PET-OMat-S (machine-learned potential) predicts that Pt$_5$CdSi in P4/mmm (remark: without LO-TO splitting) has a highest zone-center phonon of 346 cm⁻¹.